{"compound": "F6LiRaV", "space_group": "C2, No. 5", "method": "r²SCAN+U shifted to the HSE06 gap", "long-wavelength refractive index": 1.48, "electronic part of the relative permittivity (ε_el)": 2.19, "real refractive index (589 nm)": 1.49, "Δn(λ → ∞)": 0.015, "optical anisotropy Δn (589 nm)": 0.016, "Abbe number V_d": 79}
{"compound": "C17H20O2", "space_group": "P-1", "method": "r²SCAN+rVV10 shifted to the HSE06 gap", "long-wavelength refractive index": 1.78, "electronic part of the relative permittivity (ε_el)": 3.16, "real refractive index (589 nm)": 1.84, "Δn(λ → ∞)": 0.396, "optical anisotropy Δn (589 nm)": 0.489, "Abbe number V_d": 17}
{"compound": "AsNa2S3", "space_group": "C2/m, No. 12", "method": "r²SCAN shifted to the HSE06 gap", "long-wavelength refractive index": 2.11, "electronic part of the relative permittivity (ε_el)": 4.44, "real refractive index (589 nm)": 2.21, "Δn(λ → ∞)": 0.140, "optical anisotropy Δn (589 nm)": 0.122, "Abbe number V_d": 13}
{"compound": "CaCrNpO6", "space_group": "C2/c, No. 15", "method": "r²SCAN shifted to the HSE06 gap", "long-wavelength refractive index": 2.18, "electronic part of the relative permittivity (ε_el)": 4.77, "real refractive index (589 nm)": 2.30, "Δn(λ → ∞)": 0.339, "optical anisotropy Δn (589 nm)": 0.406, "energy at which direct absorption first reaches 1 per micrometre [eV]": 2.60}
{"compound": "Pb2Se3Sr", "space_group": "Immm, No. 71", "method": "r²SCAN+rVV10 shifted to the HSE06 gap", "long-wavelength refractive index": 3.21, "electronic part of the relative permittivity (ε_el)": 10.3, "real refractive index (589 nm)": 4.25, "Δn(λ → ∞)": 0.297, "optical anisotropy Δn (589 nm)": 1.413, "energy at which direct absorption first reaches 1 per micrometre [eV]": 1.97}
{"compound": "La5Li5N12Si4", "space_group": "P-4b2, No. 117", "method": "r²SCAN shifted to the HSE06 gap", "long-wavelength refractive index": 2.30, "electronic part of the relative permittivity (ε_el)": 5.31, "real refractive index (589 nm)": 2.40, "Δn(λ → ∞)": 0.026, "optical anisotropy Δn (589 nm)": 0.034, "Abbe number V_d": 19}
{"compound": "CaK2O6Te2", "space_group": "R-3m, No. 166", "method": "r²SCAN shifted to the HSE06 gap", "long-wavelength refractive index": 1.79, "electronic part of the relative permittivity (ε_el)": 3.22, "real refractive index (589 nm)": 1.83, "Δn(λ → ∞)": 0.162, "optical anisotropy Δn (589 nm)": 0.181, "Abbe number V_d": 29}
{"compound": "C2H8N2O3", "space_group": "Pna2_1, No. 33", "method": "r²SCAN+rVV10 shifted to the HSE06 gap", "long-wavelength refractive index": 1.54, "electronic part of the relative permittivity (ε_el)": 2.37, "real refractive index (589 nm)": 1.55, "Δn(λ → ∞)": 0.085, "optical anisotropy Δn (589 nm)": 0.091, "Abbe number V_d": 54}